Task: estimate the DFT-r2SCAN result for Ti3Ta2C4 [P-3m1].
Answer: theoretical bandgap 0.00 eV

Q: What does DFT-r2SCAN give for the (110) surface of Os3Sn7 [Im-3m]?
A: The surface energy is 1.19 J/m2.

Task: estimate the DFT-r2SCAN result for the (170) surface of TaWB [Cmcm].
Answer: WF 4.83 eV

Q: What does B3LYP give for CuAlTe2 [I-42d]?
A: The net magnetic moment μ is 0.00 μ_B/atom.

Task: estimate the Boltzmann equation in r2SCAN+U result for dichromium pentafluoride (Cr2F5) [C2/c] (remark: without scattering by spins).
Answer: lattice thermal conductivity anisotropy κ_max/κ_min at 300 K (r2SCAN+U, BTE) 2.36, r2SCAN+U BTE phonon thermal conductivity κph in the direction of poorest heat conduction at 300 K 2.18 W m⁻¹ K⁻¹ and orientation-averaged phonon thermal conductivity at T = 300 K from r²SCAN+U Boltzmann transport calculations 3.95 W m⁻¹ K⁻¹

Task: estimate the DFT-HSE06 result for Al2TeSe2 [I41md].
Answer: theoretical lowest direct bandgap 3.40 eV

Task: estimate the DFT-PBEsol result for Sc3SbSe2 [C2/c] (wavelength: 633, thickness: 10).
Answer: color coordinate b* 2, C* 2, flat-surface solar absorptance 53 %, luminous transmittance in daylight (10 nm film) 39 %, bandwidth of hyperbolic dispersion 0.00 eV and absolute reflectance anisotropy between polarizations at 633 nm 1 points

Q: What does DFT-r2SCAN give for BaZrTeO6 [P-31c]?
A: The K0 is 89 GPa.

Q: What does DFT-r2SCAN give for HfW7 [P4/mmm]?
A: The formation energy per atom is 0.01 eV/atom.

Task: estimate the r2SCAN+rVV10 result for AgGe2Te3 [Immm].
Answer: mean atomic volume 25.2 Å3/atom

Q: What does DFT-r2SCAN give for orthorhombic zinc germanium dinitride [Pna21]?
A: The a-axis lattice thermal conductivity at 300 K (r2SCAN, phonon BTE) is 62.34 W m⁻¹ K⁻¹, the lattice thermal cond. κ_latt ∥ b (T = 300 K, r2SCAN, Boltzmann eq.) is 64.04 W m⁻¹ K⁻¹, the lattice thermal conductivity κL in the c direction at 300 K from the phonon BTE with the r2SCAN functional is 68.51 W m⁻¹ K⁻¹, the cutoff MFP giving half of the total lattice thermal conductivity at 300 K by the BTE with the r2SCAN meta-GGA is 461.6 nm, the isotopically pure average lattice thermal conductivity at 300 K (r2SCAN, BTE) is 70.06 W m⁻¹ K⁻¹ and the 4ph scattering rate Γ_4ph normalised by the total rate for heat-carrying modes at 300 K (BTE with r2SCAN force constants) is 3.9 %.

Q: What does r2SCAN's bands fitted to HSE06's (with spin-orbit coupling) give for ordered CdTe0.25Se0.75 [Pmm2]?
A: The Eg used (HSE06+SOC) is 1.16 eV.

Q: What does linear response in r2SCAN give for Y4P3Se [I4/mmm]?
A: The electron-phonon coupling parameter λel-ph is 0.18.

Task: estimate the DFT-r2SCAN result for SrTi2As2O [P4/mmm].
Answer: formation energy per atom -1.76 eV/atom

Q: What does r2SCAN+rVV10 give for CdMnGa4Se8 [P-4] (remark: without scattering by spins)?
A: The a-axis lattice thermal conductivity at 300 K (r2SCAN, phonon BTE) is 4.42 W m⁻¹ K⁻¹, the lattice thermal cond. κ_latt ∥ b (T = 300 K, r2SCAN, Boltzmann eq.) is 4.42 W m⁻¹ K⁻¹, the lattice thermal conductivity κL in the c direction at 300 K from the phonon BTE with the r2SCAN functional is 5.52 W m⁻¹ K⁻¹, the isotopically pure average lattice thermal conductivity at 300 K (r2SCAN, BTE) is 4.88 W m⁻¹ K⁻¹ and the highest principal lattice thermal conductivity (LTC) at 300 K from an r2SCAN phonon BTE calculation is 5.52 W m⁻¹ K⁻¹.

Q: What does DFT-r2SCAN give for the (311) surface of η-carbide-type Zr3Zn3O?
A: The surface energy is 1.72 J/m2.

Q: What does r2SCAN, for the best-conducting or the mean polarisation give for NbTeSe [R3m] (remark: above a zero of ε1 at 0.68 eV that is too damped to count)?
A: The energy ħω_pl of the lowest plasma resonance (highest-conductivity or mean polarisation) is 7.56 eV.

Task: estimate the r2SCAN+rVV10 result for SnSbSe3 [R3m].
Answer: mass density 6.01 g/cm^3, E_compound − E_competing phases 49 meV/atom, crystal binding energy relative to isolated atoms 3.20 eV/atom and DOS(EF) 0.57 per eV per atom

Task: estimate the DFT-r2SCAN result for the (010) surface of alpha-Bi2O3 [P21/c].
Answer: E_vac − E_VBM 5.25 eV

Q: What does r2SCAN+rVV10 give for ZnInGaTeS3 [P2/m]?
A: The formation energy per atom is -0.75 eV/atom.

Task: estimate the DFT-r2SCAN result for the (01-15) surface of Cu3Zr3Te8 [R-3m].
Answer: surface energy 0.25 J/m2

Task: estimate the HSEsol result for SrPbTi2O6 [Amm2].
Answer: theoretical bandgap 2.81 eV
When Pb0.5Sr0.5TiO3 (alloy) is measured, the optical gap is 3.55 eV (film).

Task: estimate the DFT-r2SCAN result for Er2CuSe [Cmcm].
Answer: formation energy per atom -1.15 eV/atom

Task: estimate the DFT-r2SCAN result for NaAg8Al4 [I4/mmm].
Answer: net magnetic moment μ 0.00 μ_B/atom